According to RPBE ΔSCF on r²SCAN+rVV10 geometries, a surface Mo atom (bonded to 10 Mo, and to O of the adsorbate; level with the adsorbate-free surface's top heavy atom; one of 2 alike) beside reacted H2O (split into OH (on Mo) and H (on Mo)) on bare (110)-oriented molybdenum surface (at a coverage of 0.89/nm²) (remark: other products may be lower) has a core-level Mo 3d5/2 binding energy (from the Fermi level, calibrated to one measured line) of 227.80 eV and a core-level Mo 3d5/2 binding-energy shift (relative to the substrate's own line) of -0.10 eV.